Computed values

Formula & System & Functional & Remark & Association energy (Lu$_\text{Hf}$′ + F$_\text{i}^{•}$ → (Lu$_\text{Hf}$–F$_\text{i}$)$^{×}$, > 0 is attractive) [eV] \\
\hline
monoclinic hafnium(IV) oxide & F$_\text{i}$–Lu$_\text{Hf}$ center & HSE06 & Lu_Hf–F_i(0) can rearrange into a lower defect; the host may rearrange around Lu_Hf–F_i(0); Lu_Hf–F_i can rearrange into a lower defect; F_i(+1) can rearrange into a lower defect; F_i can rearrange into a lower defect & 0.80 \\